Computed values

Slack's formula on r2SCAN+rVV10's elastic constants run on MgIn2S4 (C2/m) finished: κ_lat at room temperature from Slack's equation = 8.6 W/(m·K)